Computed values

Crystal, Symmetry, Case, Theory, Result
V3WAl2C2, P3m1, "Mo substituting for V (site 3 of 3), 1 in 12", HSE12, density of electronic states g(E) within roughly 0.4 eV on either side of the Fermi level 0.376 states/eV per atom
NiBiTe (nickel bismuth telluride), "Pmn21, orthorhombic", "substitutional Co impurity at the Ni site, substituted fraction x = 1/8", HSE, density of electronic states g(E) within roughly 0.4 eV on either side of the Fermi level 0.414 states/eV per atom
PdCuSn4, Fmmm, "neutral Sn vacancy, 24-atom cell", HISS, density of electronic states g(E) within roughly 0.4 eV on either side of the Fermi level 0.338 states/eV per atom
intermetallic ZrPtIn5, "P4/mmm, tetragonal", -, mBEEF, density of electronic states g(E) within roughly 0.4 eV on either side of the Fermi level 0.420 states/eV per atom
Sr2Ni4SnAs3, P-4m2, -, r²SCAN-L, density of electronic states g(E) within roughly 0.4 eV on either side of the Fermi level 0.642 states/eV per atom
B2 RhAl, Pm-3m, -, GGA-PBEsol, density of electronic states g(E) within roughly 0.4 eV on either side of the Fermi level 0.321 states/eV per atom; G_Hill 107.5 GPa; E_VRH 276.1 GPa; C11 336.7 GPa; C12 151.2 GPa; C44 118.7 GPa
intermetallic Ta2Pd9Zn, "P4/mmm, tetragonal", "substitutional W impurity at the Ta site, substituted fraction x = 1/8", r²SCAN+SOC, density of electronic states g(E) within roughly 0.4 eV on either side of the Fermi level 0.445 states/eV per atom
Sr2MgIr4Ge3 (strontium magnesium iridium germanide), "P-4m2, tetragonal", "neutral C interstitial, supercell of 30 atoms", MS-PBEl, density of electronic states g(E) within roughly 0.4 eV on either side of the Fermi level 0.381 states/eV per atom